the reaction Ir(cyclo[CCH2CH2CHCHCH2CH2CH])(Cp)* → Ir(Cp)* + cyclo[CCH2CH2CHCHCH2CH2CH]* on Ir(211) was studied in RPBE//rev-vdW-DF2 (remark: the barrier may be far too high, as the path may not begin at the reactant's lowest pose), where its reaction barrier measured from the adsorbed reactant equals 0.99 eV. Within optB88-vdW//rev-vdW-DF2, Mo(CH2CHCH2)4(ads) → Mo(CH2CHCH2)3(CH2CHCH)(ads) + H(ads) on Mo(110) at a NH precoverage of 9.1 nm⁻² (1.75 nm² cell) (remark: the same calculation in rev-vdW-DF2 missed its lab check on clean surfaces' barriers; the layer rearranges into a higher form than its reference, and a lower one may exist; the layer has a lower arrangement that the search missed; a lower path may have been missed) is found to have a reaction barrier measured from the adsorbed reactant of 1.00 eV. the reaction cyclo[CH(SiCl3)CHCHCHCH]* → (Cp)* + SiCl3* on Si-terminated Mo5Si3(110) was studied in optB88-vdW//rev-vdW-DF2 (remark: the same calculation in rev-vdW-DF2 missed its lab check), where its reaction barrier measured from the adsorbed reactant equals 1.85 eV and its apparent activation barrier, referenced to the gas-phase reactant equals 0.17 eV. the reaction SiHCl3* → SiCl3* + H* on Si-terminated NiSi2(111) precovered with 1.7 PF3 per nm² (1.15 nm² cell) was studied in r²SCAN+rVV10//rev-vdW-DF2 (remark: the same calculation in rev-vdW-DF2 missed its lab check on clean surfaces' barriers), where its reaction barrier measured from the adsorbed reactant equals 0.47 eV, its apparent activation barrier, referenced to the gas-phase reactant equals 0.04 eV and its transition-state energy relative to that on the clean surface, both referenced to the gas phase equals -0.16 eV. the reaction (CH3)3CNH2* → CH3C(CH2)(CH3)NH2* + H* on Ru(0001) precovered with 2.9 PF3 per nm² (1.02 nm² cell) was studied in RPBE//rev-vdW-DF2, where its reaction barrier measured from the adsorbed reactant equals 1.08 eV and its transition-state energy relative to that on the clean surface, both referenced to the gas phase equals 0.24 eV. the reaction AlH(Cp)* → AlH* + (Cp)* on Al/Ru-terminated RuAl(110) was studied in rev-vdW-DF2 (remark: this method missed its lab check; an adsorbate's ring lies on the surface, and has nearly left its metal), where its reaction barrier measured from the adsorbed reactant equals 0.48 eV. the reaction CH3* → CH2* + H* on Si-terminated PtSi(011) (axes b < a < c) precovered with 15.8 Si per nm² (1.58 nm² cell) was studied in optB88-vdW//rev-vdW-DF2 (remark: the same calculation in rev-vdW-DF2 missed its lab check on clean surfaces' barriers; the surface itself rearranges; the layer rearranges into a lower form than its reference; the barrier may be too high, as the path starts above the reactants' lowest state; the search may have missed a lower arrangement of the layer), where its reaction barrier measured from the adsorbed reactant equals 2.36 eV. Within rev-vdW-DF2, the reaction cyclo[CH2CH2CH2CHCH]* → cyclo[CH2CH2CHCHCH]* + H* on Al-terminated NiAl(100) (remark: this method missed its lab check) is found to have a reaction barrier measured from the adsorbed reactant of 0.87 eV and an apparent activation barrier, referenced to the gas-phase reactant of -0.94 eV. the breakup of the adsorbed titanium complex Ti(cyclo[CCHCHCHCHCH])(C6H6) into surface-bound Ti(C6H6) and cyclo[CCHCHCHCHCH] fragments on Ti5Si3(0001) terminated by silicon and titanium was studied in rev-vdW-DF2 (remark: this method missed its lab check; the program warned about an electronic state; a much lower path may exist), where its reaction barrier measured from the adsorbed reactant equals 1.46 eV. the reaction SiH3Cl* → SiH2Cl* + H* on Si-terminated tetragonal MoSi2(112) precovered with 5.6 I per nm² (1.24 nm² cell) was studied in RPBE//rev-vdW-DF2 (remark: the surface itself rearranges; the layer rearranges into a higher form than its reference, and a lower one may exist; the search may have missed a lower arrangement of the layer), where its reaction barrier measured from the adsorbed reactant equals 2.27 eV and its apparent activation barrier, referenced to the gas-phase reactant equals 2.37 eV. Mo(NH3)P(PF3)* → MoP(PF3)* + NH3* on the Mo/N-terminated β-Mo2N(001) surface was studied in optB88-vdW//rev-vdW-DF2 (remark: the same calculation in rev-vdW-DF2 missed its lab check), where its reaction barrier measured from the adsorbed reactant equals 0.68 eV. CH3CH* dissociation to CH3C* and H* on NiSi(010) with mixed Ni/Si termination (indexed with b < a < c) was studied in RPBE//rev-vdW-DF2, where its reaction barrier measured from the adsorbed reactant equals 0.89 eV.